Simulation summary

We ran HSE on Sc$_2$MoO$_6$ (P4$_2$/mnm) (temperature: 300) and found that its lattice thermal conductivity in its best direction at 300 K by the Boltzmann equation in HSE06 is 5.09 W/(m K), its mean lattice thermal conductivity with one isotope of each element at 300 K by the Boltzmann equation in HSE06 is 5.11 W/(m K), its share of the heat-carrying phonons' scattering that is by four-phonon collisions at 300 K by the Boltzmann equation in HSE06 is 15.2 %, its free path beyond which half of the heat is carried at 300 K by the Boltzmann equation in HSE06 is 7.9 nm, its lattice thermal conductivity along a at 300 K by the Boltzmann equation in HSE06 is 5.05 W/(m K) and its lattice thermal conductivity along b at 300 K by the Boltzmann equation in HSE06 is 5.05 W/(m K).
We ran HSE on CuHg$_2$GaSe$_4$ (I$\bar{4}$2m) (temperature: 300) and found that its lattice thermal conductivity in its best direction at 300 K by the Boltzmann equation in HSE06 is 1.54 W/(m K), its mean lattice thermal conductivity with one isotope of each element at 300 K by the Boltzmann equation in HSE06 is 1.39 W/(m K), its share of the heat-carrying phonons' scattering that is by four-phonon collisions at 300 K by the Boltzmann equation in HSE06 is 30.0 %, its free path beyond which half of the heat is carried at 300 K by the Boltzmann equation in HSE06 is 33.7 nm, its lattice thermal conductivity along a at 300 K by the Boltzmann equation in HSE06 is 1.54 W/(m K) and its lattice thermal conductivity along b at 300 K by the Boltzmann equation in HSE06 is 1.54 W/(m K).
We ran HSE on potassium nickel(IV) periodate (P312) (temperature: 300) and found that its lattice thermal conductivity in its best direction at 300 K by the Boltzmann equation in HSE06 is 14.70 W/(m K), its mean lattice thermal conductivity with one isotope of each element at 300 K by the Boltzmann equation in HSE06 is 10.45 W/(m K), its share of the heat-carrying phonons' scattering that is by four-phonon collisions at 300 K by the Boltzmann equation in HSE06 is 11.0 %, its free path beyond which half of the heat is carried at 300 K by the Boltzmann equation in HSE06 is 28.3 nm, its lattice thermal conductivity along a at 300 K by the Boltzmann equation in HSE06 is 14.70 W/(m K) and its lattice thermal conductivity along b at 300 K by the Boltzmann equation in HSE06 is 14.70 W/(m K).
When ScIn(BO$_3$)$_2$ (R$\bar{3}$) (temperature: 300) is calculated with HSE, the lattice thermal conductivity in its best direction at 300 K by the Boltzmann equation in HSE06 is 14.03 W/(m K), the mean lattice thermal conductivity with one isotope of each element at 300 K by the Boltzmann equation in HSE06 is 13.52 W/(m K), the share of the heat-carrying phonons' scattering that is by four-phonon collisions at 300 K by the Boltzmann equation in HSE06 is 3.7 %, the free path beyond which half of the heat is carried at 300 K by the Boltzmann equation in HSE06 is 51.6 nm, the lattice thermal conductivity along a at 300 K by the Boltzmann equation in HSE06 is 14.03 W/(m K) and the lattice thermal conductivity along b at 300 K by the Boltzmann equation in HSE06 is 14.03 W/(m K).
We ran HSE on Mg$_2$CdZnSe$_4$ (I$\bar{4}$2m) and found that its lattice thermal conductivity in its best direction at 300 K by the Boltzmann equation in HSE06 is 8.54 W/(m K) and its rise in the lattice thermal conductivity in HSE06 at 300 K with one isotope of each element is 4.06 %.
We ran HSE on KLiZn$_3$O$_4$ (Cm) (temperature: 300) and found that its lattice thermal conductivity in its best direction at 300 K by the Boltzmann equation in HSE06 is 5.18 W/(m K), its mean lattice thermal conductivity with one isotope of each element at 300 K by the Boltzmann equation in HSE06 is 3.90 W/(m K), its share of the heat-carrying phonons' scattering that is by four-phonon collisions at 300 K by the Boltzmann equation in HSE06 is 12.0 %, its free path beyond which half of the heat is carried at 300 K by the Boltzmann equation in HSE06 is 26.7 nm, its lattice thermal conductivity along a at 300 K by the Boltzmann equation in HSE06 is 3.52 W/(m K) and its lattice thermal conductivity along b at 300 K by the Boltzmann equation in HSE06 is 5.18 W/(m K).
When Cu2GaAlS4 (I-4) (temperature: 300) is calculated with HSE, the lattice thermal conductivity in its best direction at 300 K by the Boltzmann equation in HSE06 is 7.09 W/(m K), the mean lattice thermal conductivity with one isotope of each element at 300 K by the Boltzmann equation in HSE06 is 6.88 W/(m K), the share of the heat-carrying phonons' scattering that is by four-phonon collisions at 300 K by the Boltzmann equation in HSE06 is 12.9 %, the free path beyond which half of the heat is carried at 300 K by the Boltzmann equation in HSE06 is 254.8 nm, the lattice thermal conductivity along a at 300 K by the Boltzmann equation in HSE06 is 6.74 W/(m K) and the lattice thermal conductivity along b at 300 K by the Boltzmann equation in HSE06 is 6.74 W/(m K).
When zinc-blende AlAs (F-43m) is calculated with HSE, the lattice thermal conductivity in its best direction at 300 K by the Boltzmann equation in HSE06 is 98.08 W/(m K).